PW91 gives Bi_{Zn} in Li₃Zn in Fm3̄m (sublattice concentration 1/8) an average DOS within approximately ±0.4 eV of the Fermi level of 0.398 states/eV per atom.

PBEsol predicts that Hf2NbN3 in Immm has an average DOS within approximately ±0.4 eV of the Fermi level of 0.319 states/eV per atom.

PBEsol predicts that Cd_{Sb} in Sb₃Ti₄ in I4̄3d (sublattice concentration 1/12) has an average DOS within approximately ±0.4 eV of the Fermi level of 0.873 states/eV per atom.

rev-vdW-DF2 predicts that V_{La}[0] in rock-salt lanthanum monoselenide (32 atoms per supercell) has an average DOS within approximately ±0.4 eV of the Fermi level of 0.458 states/eV per atom.

PBE gives rhodium an average DOS within approximately ±0.4 eV of the Fermi level of 1.341 states/eV per atom.

r2SCAN predicts that V_{Si}[0] in nickel monosilicide in Pmmn (32 atoms per supercell) has an average DOS within approximately ±0.4 eV of the Fermi level of 0.209 states/eV per atom.

LDA predicts that Zr_{Ti} in Pt₃Ti in Cmmm (12.5% Zr doping, -0.5% biaxial strain in the (110) plane) has an average DOS within approximately ±0.4 eV of the Fermi level of 0.504 states/eV per atom.

r2SCAN+rVV10 gives a (101̄0)-oriented tungsten mononitride surface in P6₃mc (film thickness 7.5 Å) an average DOS within approximately ±0.4 eV of the Fermi level of 0.530 states/eV per atom.

WC gives As₂TiZr in P6̄m2 an average DOS within approximately ±0.4 eV of the Fermi level of 0.426 states/eV per atom.

LDA gives S_{P} (site 3 of 6) in CNb₄P₃ in P3m1 (x_S = 16.7%) an average DOS within approximately ±0.4 eV of the Fermi level of 0.465 states/eV per atom.

PBEsol gives Ge_{Si}[0] (next to 1 C) in CGeSi₂ in R3m (28 atoms per supercell) an average DOS within approximately ±0.4 eV of the Fermi level of 0.145 states/eV per atom.

PBEsol predicts that CaZn2Sb2 in P-3m1 has an average DOS within approximately ±0.4 eV of the Fermi level of 0.069 states/eV per atom.